DFT results

Q: What does DFT (r2SCAN) give for CsK4Pd3F12 [Im-3]?
A: The cesium electric field gradient (V_zz) is 0.00 ×10²¹ V/m², the potassium electric field gradient (V_zz) is 2.06 ×10²¹ V/m², the K-site field-gradient asymmetry parameter is 0.00, the magnitude of the K quadrupole coupling constant is 3.01 MHz, the highest nuclear quadrupole resonance frequency of potassium is 1.50 MHz and the fluorine electric field gradient (V_zz) is 15.2 ×10²¹ V/m².

Task: estimate the DFT (r2SCAN) result for La3Rh4Sn4 [I-43m, cubic].
Answer: tin electric field gradient (V_zz) -20.5 ×10²¹ V/m² and Sn-site field-gradient asymmetry parameter 0.00

Task: estimate the r2SCAN+rVV10 result for Ag3Po2Cl2 [C2/m].
Answer: polonium electric field gradient (V_zz) 96.7 ×10²¹ V/m², Po-site field-gradient asymmetry parameter 0.75, chlorine electric field gradient (V_zz) 5.16 ×10²¹ V/m², Cl-site field-gradient asymmetry parameter 0.66, magnitude of the Cl quadrupole coupling constant 10.2 MHz and highest nuclear quadrupole resonance frequency of chlorine 5.45 MHz

Q: What does r2SCAN+rVV10 give for CsDyCdSe3 [Cmcm, orthorhombic]?
A: The cesium electric field gradient (V_zz) is 5.40 ×10²¹ V/m², the Cs-site field-gradient asymmetry parameter is 0.16, the magnitude of the Cs quadrupole coupling constant is 0.448 MHz, the highest nuclear quadrupole resonance frequency of cesium is 0.096 MHz, the cadmium electric field gradient (V_zz) is -7.10 ×10²¹ V/m² and the Cd-site field-gradient asymmetry parameter is 0.06.

Task: estimate the r2SCAN+rVV10 result for K2ErBiTe4 [P2/m, monoclinic].
Answer: bismuth electric field gradient (V_zz) 5.73 ×10²¹ V/m², Bi-site field-gradient asymmetry parameter 0.41, magnitude of the Bi quadrupole coupling constant 58.5 MHz and highest nuclear quadrupole resonance frequency of bismuth 9.62 MHz

Task: estimate the DFT (r2SCAN) result for VWP2 [P-3m1, trigonal].
Answer: phosphorus electric field gradient (V_zz) -1.50 ×10²¹ V/m² and P-site field-gradient asymmetry parameter 0.00

Q: What does r2SCAN+rVV10 give for PbSnCl6 [R-3]?
A: The lead electric field gradient (V_zz) is 0.27 ×10²¹ V/m², the Pb-site field-gradient asymmetry parameter is 0.00, the tin electric field gradient (V_zz) is 0.087 ×10²¹ V/m², the Sn-site field-gradient asymmetry parameter is 0.00, the chlorine electric field gradient (V_zz) is 17.8 ×10²¹ V/m² and the Cl-site field-gradient asymmetry parameter is 0.35.

Task: estimate the DFT (r2SCAN) result for Y2Rh3IrSi4 [P-4m2, tetragonal].
Answer: yttrium electric field gradient (V_zz) 2.56 ×10²¹ V/m² and Y-site field-gradient asymmetry parameter 0.23

Q: What does DFT (r2SCAN) give for NaZnGaF6 [P-31c, trigonal]?
A: The sodium electric field gradient (V_zz) is -0.051 ×10²¹ V/m², the Na-site field-gradient asymmetry parameter is 0.00, the magnitude of the Na quadrupole coupling constant is 0.129 MHz, the highest nuclear quadrupole resonance frequency of sodium is 0.064 MHz, the zinc electric field gradient (V_zz) is 2.19 ×10²¹ V/m² and the Zn-site field-gradient asymmetry parameter is 0.00.

Task: estimate the DFT (r2SCAN) result for ScZrTi [Cmcm, orthorhombic].
Answer: scandium electric field gradient (V_zz) 2.87 ×10²¹ V/m², Sc-site field-gradient asymmetry parameter 0.64, magnitude of the Sc quadrupole coupling constant 15.3 MHz, highest nuclear quadrupole resonance frequency of scandium 3.13 MHz, zirconium electric field gradient (V_zz) 2.17 ×10²¹ V/m² and Zr-site field-gradient asymmetry parameter 0.94

Task: estimate the DFT (r2SCAN) result for Zr5MnFe4 [P4/mmm, tetragonal].
Answer: manganese electric field gradient (V_zz) -1.26 ×10²¹ V/m², Mn-site field-gradient asymmetry parameter 0.17, magnitude of the Mn quadrupole coupling constant 10.1 MHz and highest nuclear quadrupole resonance frequency of manganese 3.00 MHz

Task: estimate the DFT (r2SCAN) result for Nb2Ru5Si [Pbam, orthorhombic].
Answer: niobium electric field gradient (V_zz) -2.16 ×10²¹ V/m², Nb-site field-gradient asymmetry parameter 0.45, magnitude of the Nb quadrupole coupling constant 16.7 MHz, highest nuclear quadrupole resonance frequency of niobium 2.74 MHz, silicon electric field gradient (V_zz) 2.38 ×10²¹ V/m² and Si-site field-gradient asymmetry parameter 0.50